When the reaction O-H* + LaCp3 → O-La(C5H5)2* + CpH (LaCp3 = tris(cyclopentadienyl)lanthanum) at a full inhibitor layer of (dimethylamino)trimethylsilane (bound by SiMe3(NMe2) + H* → SiC3H9* + C2H7N; 2.5 per nm²), less one molecule per cell, on a-HfO2 slab with 6.7 surface OH per nm² (1.19 nm² periodic slab model) is calculated with HSE06-D3(BJ)//r2SCAN+rVV10 (remark: not checked against measurements; one patch of a glass that a learned potential made), the energy of the transition state with respect to the separated reactants is -0.31 eV, the transition-state energy relative to the adsorbed state is 1.20 eV, the ΔETS = ETS(with inhibitor) − ETS(without inhibitor), best site on each surface is 1.03 eV, the energy of the adsorbed products relative to the separated reactants is -0.84 eV and the reaction energy to the fully separated products, referenced to the separated reactants is -1.63 eV.
When tricarbonyl(cycloheptatriene)molybdenum adsorbed on a full inhibitor layer of acetylacetone (enol) (bound by Hacac → C5H7O2* + ½ H2; 3.4 per nm²) on clean TiN(100) surface (1.78 nm² periodic slab model) is calculated with r2SCAN+rVV10 (remark: not checked against measurements; its electronic state is in doubt), the molecular adsorption energy, E(surface + molecule) − E(surface) − E(molecule) is -0.62 eV.
We ran transition-state theory on optB88-vdW//r2SCAN+rVV10 on bis(ethylcyclopentadienyl)ruthenium adsorbed on a full inhibitor layer of octylphosphonic acid (bound by OctPO3H2 + OH* → PC8H18O3* + H2O; 4.1 per nm²) on a-SiO2 slab with 4.1 surface OH per nm² (at a gas pressure of 10 Pa, in a 1.45 nm² simulation cell) (remark: not checked against measurements; one patch of a glass that a learned potential made; the slab has a lower form; with estimated vibrations) and found that its log10 θeq of the intact molecule at 250 °C, neglecting reactions is -7.1.